Q: What does r²SCAN give for La3MnAlS7 in P63 (at 600 K)?
A: The frequency below which heat is carried (50%) is 37 cm-1 and the frequency below which heat is carried (90%) is 92 cm-1.